First-principles data

[r²SCANh] cerium lead carbide (Ce2PbC2) [C2/c, no. 15]: computed E_gap = 0.00 eV
[DFT (r2SCAN)] vanadium carbide (V8C7) [P4_332, no. 212]: computed E_gap = 0.00 eV [measured: V8C7 (phase not stated): band gap 0 eV (metallic, no gap)]
[DFT (r2SCAN)] indium molybdenum selenide (In3Mo15Se19) [P2_1/m, no. 11]: computed E_gap = 0.00 eV
[HSE06+D3] Ga4GeSb2Se [I-42m]: computed E_gap = 0.80 eV